Simulation summary

| Compound | Space group | Case | Method | Remark | Work function Φ [eV] |
|---|---|---|---|---|---|
| trigonal Hg2NbF6(10-10) surface | P-31m | 17.3 Å slab | GGA-PBEsol | doubtful | 6.5 |